DFT results

Crystal & Space group & Method & Remark & Result \\
\hline
Fe6ZnGe & P2/m, no. 10 & PBE & - & net magnetization 1.7 μ_B/atom \\
BaPbHf2O6 & I4mm, no. 107 & PW91 & doubtful & hole effective mass m_h* harmonically averaged over directions 1.160 m_0 \\